HSE06 hybrid DFT gives monoclinic InF2(11-1) (C2/c) (F-terminated, with a half-occupied layer of In and F beneath, from the bulk band edges) a CBM depth below vacuum of 3.88 eV.
r2SCAN+rVV10 gives rhombohedral HgSbAs(10-17) (R3m) (As-terminated, with Sb beneath and, on the other side, Hg-terminated, with Sb beneath) a mean surface excess energy per unit area of 0.41 J/m² and a half the trace of the mean surface stress tensor (tensile positive) of 0.3 N/m.
r2SCAN meta-GGA gives As as a dilute alloying solute in tetragonal CoNiSi4 (P4/mmm) (remark: it replaces Si) an E_sol at the solubility limit of 0.92 eV and a change in volume on solute incorporation of 3.8 Å³ per solute atom.
HSE06 hybrid DFT predicts that a magnesium substitutional on aluminum in β-Ca3Al2N4 (remark: further charges may be stable) has a (0/-) level relative to the valence band maximum of 0.55 eV and a (0/-) level's depth below the conduction band minimum of 3.20 eV.
HSE06 hybrid DFT predicts that an oxygen interstitial in trigonal BaBi2O6 (P-31m) has a (+/0) level relative to the valence band maximum of 1.80 eV and a (+/0) level's depth below the conduction band minimum of 1.02 eV.
r2SCAN+rVV10 predicts that rhombohedral SrBiF6 (R-3m) has a Bi magnetic moment of 0.12 Bohr magnetons and a F magnetic moment of 0.11 Bohr magnetons.
DD-RSH-CAM predicts that a sulfur substitutional on arsenic in rhombohedral Ti2Ru3As2 (R3m) (site 3a: 0 0 0.74) has a (+/0) level relative to the valence band maximum of 0.57 eV and a (+/0) level's depth below the conduction band minimum of 0.00 eV.
HSE06 hybrid DFT predicts that Al on Zr's site next to Ga on Hf's site in HfZrO4 (Pc) (an ordered alloy) (remark: the host may rearrange around Al_Zr–Ga_Hf(0)) has a metastable (0/-) level relative to the valence band maximum of 1.68 eV and a metastable (0/-) level's depth below the conduction band minimum of 3.90 eV.
r2SCAN meta-GGA gives orthorhombic Nd3TaO7(011) (C2221) (O-terminated, with O, O and 2 O beneath) an outward shift δz of outer O atoms with respect to mid-slab of -0.07 Å.
r2SCAN meta-GGA predicts that the (001) surface of Sr3CuPtO6 (C2/c) (ending in Sr over O, from the bulk band edges) has a CBM depth below vacuum of 2.30 eV.
r2SCAN+U predicts that rhombohedral KCrO2(10-14) (R-3m) (O-terminated, with KCr beneath) has a surface energy of 0.69 J/m².
r2SCAN+rVV10 with HSE06 band edges gives a nitrogen substitutional on oxygen in monoclinic C8H8O2 (P21/c) (4e site (0.24, 0.72, 0.47), in equilibrium with the decomposition products of the host) a midgap formation energy of 1.98 eV.
r2SCAN with HSE06 band edges predicts that a strontium interstitial in tetragonal SrTiO3 (P4mm) (Δμ at the growth limit of lowest defect ΔH_f) (remark: further charges may be stable; By its imaginary polar vibration the perfect crystal would distort at 0 K, and these numbers are for the undistorted form) has a midgap formation energy of 3.41 eV.
r2SCAN with HSE06 band edges predicts that Ge on Ca's site in Ca2Ge3O8 (C2/m) (remark: further charges may be stable) has a (2+/+) level relative to the valence band maximum of 2.36 eV, a (2+/+) level's depth below the conduction band minimum of 2.70 eV, a (+/0) level relative to the valence band maximum of 2.54 eV and a (+/0) level's depth below the conduction band minimum of 2.52 eV.
r2SCAN meta-GGA gives orthorhombic SrZn2(010) (Imma) (Zn-terminated, with Zn beneath) an E_vac − E_F of 3.96 eV.
HSE06 hybrid DFT predicts that the (0001) surface of BiAsSe3 (R3m) (ending in Se over As, from the bulk band edges) has a CBM depth below vacuum of 4.95 eV.
r2SCAN+rVV10 gives MnCrS4 (P2/m) a single-layer thickness (outermost atoms, center to center) of 2.74 Å, an interlayer spacing in the crystal of 5.33 Å and a shortest interatomic distance between layers of 3.32 Å.
r2SCAN meta-GGA predicts that triclinic ordered Ba0.5Ca0.5O2(1-10) (P-1) (O-terminated, with BaCaO2 beneath) has a surface energy of 0.46 J/m².
r2SCAN+rVV10 with HSE06 band edges predicts that interstitial Ba in Ba3TiS5 (I4/mcm) (in the growth that favours it most) (remark: further charges may be stable) has a midgap formation energy of 3.74 eV.
r2SCAN meta-GGA predicts that S migration by the interstitial mechanism in SiC (3C, charge +2) (remark: this method missed its lab check) has a ΔE_m for three-dimensional migration of 2.47 eV.
r2SCAN+U predicts that a neutral O vacancy in V6O13 (C2/m) (site 4i at 0.11 0 0.8, O-rich) has a formation energy before relaxation of 4.40 eV and a net moment change of 2 Bohr magnetons.
r2SCAN meta-GGA gives the (110) surface of HoPt2 (Fd-3m) (ending in half a plane of Pt over HoPt) a mean in-plane tensile surface stress of 0.4 N/m.
HSE06 hybrid DFT gives orthorhombic Sr2Cu3O5(001) (Immm) (Cu-terminated, with O beneath, from the bulk band edges) an ionisation energy of 5.84 eV.
r2SCAN meta-GGA gives tetragonal YbOs2Si2 (I4/mmm) a calculated band gap in the presence of spin-orbit coupling of 0.00 eV.